Calculated properties

Compound & Symmetry & System & Method & Remark & Electronic DOS in a window of about ±0.2 eV centered on the Fermi energy [states/eV per atom] \\
\hline
TaMo7 & P4/mmm & -1.6% uniaxial strain along [110] & r2SCAN & doubtful & 0.473 \\
Sc$_4$ZrNi$_5$ & P4/mmm & shear strain of +3% between the [001] and [100] directions & MS-B86bl & - & 0.775 \\